When Au-site Cu (Cu_Au) in HfAuN (R-3m, no. 166) (1 in 8) is calculated with DFT (PBEsol), the substitution energy is 0.99 eV.